According to r2SCAN, a (100) slab of LaZnAl (#12) (7.6 Å film) has a WF of 4.1 eV.
At the HSE06 level, a (11-20) slab of PdGaO2 (#166) (8.8 Å film) shows a WF of 4.7 eV.
At the r²SCAN+D3(BJ) level, a nanosheet of Hf2VS2Se4 (#8) (2 layers) shows a nearest-neighbor distance averaged over all atoms of 2.518 Å, a thickness between the outermost atoms of 9.341 Å and an average interlayer distance d of 6.120 Å.
At the HSE06 level, a (110) slab of Sc2FeAg (#123) (6.6 Å film) (remark: doubtful: it includes the strain energy of another functional's geometry) shows a surface energy γ of 1.8 J/m^2.
At the PBEsol level, Sn_Si in Cr3Si-type trimolybdenum silicide (1 in 8) shows a density of states within about 0.4 eV of the Fermi energy of 0.493 states/eV per atom.
According to HSE06, Pb_Sn (9-fold site) in LaRh6Sn4 (#187) (1 in 12) has a substitutional energy of 1.4 eV.
According to GAM, As_S (5-fold site) in diyttrium trisulfide (#62) (4.17% As) has a net magnetic moment of the simulation cell (spin only) of 1 μ_B and a highest spin moment of any atom of 0.283 μ_B.
At the PBEsol+SOC level, a (111) slab of L12 uranium trialuminide (12.2 Å film) (remark: not the ground state; doubtful) shows a net magnetization of 0.4 Bohr magnetons per atom.
According to AM05, Si_Mn[0] (next to 3 Mn and 5 Si) in Mn11Si5 (#221) (32-atom cell, Si-rich) (remark: doubtful: it includes the strain energy of another functional's geometry) has an E_form of 0.3 eV.
At the r²SCAN+D4 level, a (11-20) slab of CdZn3Se2Te2 (#160) (10.5 Å film) shows an EA of 3.7 eV.
According to HSE06, Va_V[0] in a sheet of MgV2O2F8 (26-atom cell) (remark: doubtful) has an ionization potential (IP) of 10.3 eV.
According to SG4, RuPtRh4Co2Al8 (#10) has a density of states within about 0.4 eV of the Fermi energy of 0.382 states/eV per atom.
At the SOGGA11 level, Cl_O (2-fold site) in Ba3CaGe2O8 (#164) (1 in 16) shows a computed largest eigenvalue gap in the neighborhood of the Fermi level of 2.116 eV and a computed highest occupied to lowest unoccupied eigenvalue gap of 0.497 eV.
According to r2SCAN, a (100) slab of plutonium(III) oxyfluoride (#129) (9.8 Å film) has a net magnetization of 1.7 Bohr magnetons per atom.
According to HSE06, V substituting for Zr in Hf2ZrS3Se3 (R3) (1 in 4) has a computed highest occupied to lowest unoccupied eigenvalue gap of 0.871 eV, a net magnetic moment of the simulation cell (spin only) of 1 μ_B and a highest spin moment of any atom of 1.129 μ_B.
According to PBEsol, a (100) slab of AgCu7 (#139) (3.7 Å film) (remark: doubtful) has a density of states within about 0.2 eV of the Fermi energy of 0.205 states/eV per atom.